Computed values

crystal  symmetry  theory  result
F4HoNa  No. 123  r2SCAN+rVV10  G 42.3 GPa; modulus of elasticity 109 GPa
Hf2NiS  No. 194  DFT (r2SCAN)  cell volume per atom 18 Å³/atom